PbSnSTe in Pmm2 / MS2 / formation energy per atom -0.35 eV per atom
Ca4AuAgN2 in Amm2 / DFT-PBEsol / formation energy per atom -0.75 eV per atom
WMo4Si3 in I4/mcm / r2SCAN+SOC (remark: doubtful: it includes the strain energy of another functional's geometry) / formation energy per atom -0.35 eV per atom
La2Si2O7 in C2/m / hybrid DFT (HSE06) / formation energy per atom -3.31 eV per atom